First-principles data

1. m-HfO2, technetium replacing hafnium, net spin 1 μB at charge -2 and 0 μB at charge -3: DD-r2SCAN (remark: one charge is never the lowest (negative U)) configuration coordinate displacement ΔQ for the -2/-3 transition 6.95 amu^½ Å, ΔR<sub>max</sub> between charge states -2 and -3 0.81 Å
2. the first intermediate in the aqueous cleavage of the Si-O bond of Si(OSiH3)2Cl-OSiH3 (a cluster model of SiO2) by HF2⁻, 3 further explicit waters, etchant at 1 mol/L, associative path; at this point: adduct: ωB97M-V/SMD//B3LYP-D4 Si(central)–O(leaving) Wiberg index 0.73, IAO charge on the central Si atom 1.82 e, IAO partial charge of the leaving oxygen atom -1.01 e, Wiberg index of the Si–F bond just formed 0.47
3. NaCl-type tin monoarsenide: TASK (remark: not checked against measurements) ρ₀λ product (constant mean free path approximation) 9.79 ×10⁻¹⁶ Ω m²
4. hafnium zirconate (#7), point defect H<sub>i</sub>, total magnetic moment 0 μB for q = +1 and 1 μB for q = 0: HISS (remark: one charge is never the lowest (negative U); such values missed their lab check) vertical excitation energy from the defect level to the CBM, initial charge state 0 1.71 eV
5. reaction Zr(CH3)(Cp)* → Zr(CH3)* + (Cp)* on Si-terminated ZrSi2(021) (axes c < a < b): r2SCAN+rVV10//rev-vdW-DF2 (remark: this method puts whole depositions too far uphill) energy change of the surface reaction, each species adsorbed on its own 1.27 eV
6. amorphous phase of In-Ga-Zn-O with 2:1:1 cation stoichiometry, O atom (neighbours Ga at 1.82 Å (which has 4 O), In at 2.13 Å (6 O), In at 2.31 Å (5 O); 2.36 Å from the defect) at an O vacancy (charge 0; the missing O was bonded to 2 Ga and 1 Zn; nearest metals Ga at 1.4 Å, Ga at 1.5 Å, Zn at 2.1 Å, Ga at 2.8 Å and Ga at 3.7 Å): LAK ΔSCF on r2SCAN geometries (remark: not checked against measurements; a learned potential made the glass) XPS chemical shift ΔE<sub>b</sub> of the O 1s level relative to its mean in the defect-free film 0.11 eV
7. single N atom on GaN(0001) whose outermost Ga atoms carry NH<sub>2</sub> (75%) and NH<sub>3</sub> (25%), coverage 0.95 per nm², reacted: N2H2 (with NH2 from the surface, on Ga): r2SCAN+rVV10 (remark: not checked against measurements; the slab has an unscreened polarization field; other products may be lower) reactive adsorption energy relative to the gas-phase molecule (negative = exothermic) -2.47 eV
8. isolated neutral S–Ir atom pair, lowest-energy state found, zero impact parameter, as a function of c.m. collision energy: scalar-relativistic Hartree-Fock (remark: not checked against measurements; lacks spin-orbit coupling, which matters here) turning-point distance for a collision energy of 1 eV 1.747 Å, turning-point distance for a collision energy of 3 eV 1.666 Å, turning-point distance for a collision energy of 10 eV 1.505 Å, turning-point distance for a collision energy of 30 eV 1.301 Å, turning-point distance for a collision energy of 100 eV 1.052 Å